Computed values

Task: estimate the SCAN+rVV10 result for the (110) surface of Mg2Sc2Cu in I4/mmm (9.2 Å film).
Answer: electronic density of states near the Fermi level (within about 0.2 eV) 0.689 states/eV per atom

Q: What does r2SCAN+SOC give for the (100) surface plane of HfZrMo in I4mm (6.7 Å film)?
A: The electronic density of states near the Fermi level (within about 0.2 eV) is 1.378 states/eV per atom.

Q: What does HSE06 hybrid DFT give for Ti3Nb2Ru5 in P2/m?
A: The electronic density of states near the Fermi level (within about 0.2 eV) is 0.415 states/eV per atom.

Task: estimate the r2SCAN meta-GGA result for the (10-10) surface plane of La6ZnBi2 in P-62m (15.0 Å film).
Answer: electronic density of states near the Fermi level (within about 0.2 eV) 1.454 states/eV per atom